First-principles data

MVS predicts that GaLiMgO$_{3}$ [No. 44] has a calculated band-gap energy of 4.80 eV. HSE06 predicts that Cl$_{4}$KMgRb [No. 107] has a calculated band-gap energy of 6.25 eV. LDA predicts that AgAsCO [No. 11] has a calculated band-gap energy of 0.64 eV. HSE06 gives Pd$_{3}$Si [No. 12] a calculated band-gap energy of 0.00 eV.